Crystal & Space group & System & Method & Result \\
\hline
orthorhombic ZrCuTlSe3 & Cmcm & (110)-oriented surface, d_slab = 7.4 Å & r²SCAN & electron affinity 3.89 eV \\
tetragonal In2MgSe4 & I-42m & - & HSE06 & theoretical VBM–CBM gap 1.99 eV \\
tetragonal Cu3AuPd2 & P4/mmm & - & EAM (force field) & lowest zone-center optical phonon frequency (negative if imaginary) 81.77 cm⁻¹ \\
orthorhombic CdZnMgSe2Te & Cmc2_1 & - & GGA-PBEsol & directionally averaged hole effective mass (harmonic mean) 0.282 m_0; MgZn2Se2Te–MgCd2Se2Te mixing energy (Cmc21 endmembers as reference) -5.264 meV per atom \\